r2SCAN+rVV10 gives adsorbed F₂ on clean TiN(100) (coverage 0.86 per nm², reacted: split into 2 × F (on Ti), 1 F-F bond opened) a shortest bond from adsorbate F to surface Ti of 1.80 Å.
r2SCAN+rVV10 gives ClF3 adsorbed on chlorinated rutile TiO2(110), with 2.6 terminal Cl and 2.6 bridging Cl per nm² (coverage 0.87 per nm², intact) (remark: at best metastable, as a reacted form is lower in r2SCAN+rVV10) a shortest bond from adsorbate F to surface Ti of 1.97 Å and a largest change in Cl-F bond length on adsorption of 0.301 Å.